Computed values

r2SCAN run on amorphous InGaZnO4 generated with a cooling rate of 270 K/ps, O atom (bonded to 2 Ga and 1 Zn; 3.56 Å from the defect) at interstitial H (charge -1; as H on metal; nearest metals Zn at 1.7 Å, In at 1.9 Å, Zn at 2.6 Å, Ga at 2.8 Å and Ga at 3.0 Å) (remark: not checked against measurements; a learned potential made the glass; usually not the lowest form at this charge; without the cell's charged background, about 0.2 eV higher per unit of positive charge; with the core hole its sign may differ) finished: initial-state O 1s binding-energy shift (relative to its element's mean in the defect-free film) = 0.18 eV, initial-state O 1s binding-energy shift (relative to the same atom without the defect) = -0.08 eV